compound, space group, theory, assured electron density-of-states effective mass (HSE06) [mₑ], "minimum vertical separation between the two lowest conduction bands near the CBM (HSE06, up to 5 eV) [eV]"
monoclinic Zn4Be6Ge3Si7N20, No. 7, hybrid DFT (HSE06), 0.39, 0.15